Computed values

tetragonal lithium oxide in #136, ε_biax = -3.6% in the (110) plane / PBEsol / total (electronic + ionic) dielectric constant: 7 [measured: unstrained Li2O (Fm-3m): static permittivity 6 (at 7-15 GHz, before irradiation, microwave cavity perturbation)]
orthorhombic BaSrBiInS5 in #36 / SG4 / hole effective mass (harmonic mean over directions): 0.758 m₀ / mixing energy relative to Ba2BiInS5 and Sr2BiInS5 in the Cmc21 structure: 1.265 meV atom⁻¹
LuZrGe4 in Pm / r²SCAN / lowest ω_opt(Γ) (< 0 if imaginary): 90.76 1/cm
tetragonal LaRuCoB2 in #119 / r²SCAN / cell parameter a: 3.791 angstrom / lattice parameter c: 10.14 angstrom / D_calc: 7.300 g/cc / average nearest-neighbor distance ⟨d_NN⟩: 2.273 angstrom